Calculated properties

Q: What does PBE give for MgSnF4 (P6_3mc, hexagonal)?
A: The theoretical bandgap energy is 4.7 eV.

Task: estimate the r²SCAN+rVV10 result for Gd2Pt2Cu3Zn5 (R3m, rhombohedral).
Answer: formation energy from the elements -0.5 eV/atom

Task: estimate the PBEsol result for NiTi2S4 (Fd-3m, cubic).
Answer: magnetic moment per atom 0.0 μ_B/atom

Q: What does PBE give for Co2Ge3S3 (R-3, rhombohedral)?
A: The average volume per atom is 17 Å^3/atom.